Au2NiIn in I-4m2, using the Au2AgIn cell parameters by HSE06 -> density of states within about 0.2 eV of the Fermi level 0.289 states/eV per atom, spin polarisation near the Fermi level -8.63 %, largest spin moment on one atom 0.995 μB
Ti3HfC2N2 in Cmmm by HISS -> calculated band gap 0.00 eV
SrZn2CdGa in I4mm by HSE06 -> calculated band gap 0.00 eV
SrPbSn2O6 in R3, +1.6% uniaxial deformation along [0001] by SevenNet-0 (machine-learned potential) -> volume 15.8 Å³/atom
Ba2Ag2SeTeF2 in P4mm by PET-MAD-S 1.6 (machine-learned potential) -> volume 23.8 Å³/atom
Ir2NiAu2 in R-3m by LDA -> density of states within about 0.2 eV of the Fermi level 1.009 states/eV per atom, spin polarisation near the Fermi level -12.12 %, largest spin moment on one atom 0.192 μB
CaPd2P4 in I4/mmm, using the BaPd2P4 cell parameters by PET-OMat-S (machine-learned potential) (remark: without LO-TO splitting) -> highest zone-center phonon frequency 450 cm-1
Hf2ZrTi3N6 in C2/m, +1.6% uniaxial strain along [100] by LDA -> density of states within about 0.4 eV of the Fermi level 0.397 states/eV per atom, energy relative to the unstrained cell 3.241 meV/atom, uniaxial stress, positive in tension 6.374 GPa